Simulation summary

β-trisilicon tetranitride in P63/m, (C_Si–Hf_Si) defect complex, total magnetic moment 0 μB for q = 0 and 1 μB for q = -1 by HSE06 (remark: such values missed their lab check) → spectral width of the emission at T = 0 K (e⁻ capture, initial q = 0) 0.50 eV, PL FWHM (0 K, hole capture, initial charge -1) 0.64 eV
diamond cubic elemental silicon, (Au_Si–B_Si) defect complex, total magnetic moment 2 μB for q = 0 and 3 μB for q = -1 by HSE06 (remark: the spin is unsure; the pair isn't bound at some charges; such values missed their lab check) → spectral width of the emission at T = 0 K (e⁻ capture, initial q = 0) 0.10 eV, PL FWHM (0 K, hole capture, initial charge -1) 0.10 eV
m-zirconium(IV) oxide, Ir_Zr, total magnetic moment 1 μB for q = -4 and 0 μB for q = -5 by DD-r2SCAN (remark: it has rearranged away from the named sites; one charge is never the lowest (negative U); the host also self-traps holes; such values missed their lab check) → PL FWHM (0 K, hole capture, initial charge -5) 0.48 eV
α-aluminum(III) oxide in R-3c, (La_Al–V_O) defect complex, net magnetization 0 μB (q = +2), 1 μB (q = +1), metastable geometry for q = +2 by HISS (remark: such values missed their lab check) → spectral width of the emission at T = 0 K (e⁻ capture, initial q = +2) 0.70 eV, PL FWHM (0 K, hole capture, initial charge +1) 0.71 eV